Ba2LaMg9 (space group R-3m) was studied in r²SCAN, where its formation energy equals -0.1 eV/atom.